Computed values

Within Stillinger-Weber (force field), Cd2 Hg1 Se6 Zn3 (P3m1) (remark: without LO-TO splitting) is found to have a highest zone-center phonon of 321 cm⁻¹.

Within DFT-PBEsol, Al1 Sr4 Zn1 (P4/mmm) (on the lattice of Ca4ZnAl) is found to have a computed band gap of 0.00 eV.